[r²SCAN on HSE06 geometries] ZB gallium(III) arsenide, substitutional tellurium impurity at the arsenic site adjacent to a gallium vacancy defect, charge -1, spin 1/2, about Cs symmetry, nucleus: As with 4 Ga at 2.45 to 2.48 Å, 4.06 Å from the atom with the most spin, mean of 2 alike (remark: sensitive to the k-mesh): arsenic-75 quadrupolar coupling constant CQ = 11.3 MHz, integrated spin magnetization in the atom's Voronoi volume = 0.046 electrons